First-principles data

According to r2SCAN, Sc₂Zr in C2/m has an atomic volume of 24.3 Å³/atom.
According to r2SCAN, NiCo₅Te₈ in F-43m has an atomic volume of 21.3 Å³/atom.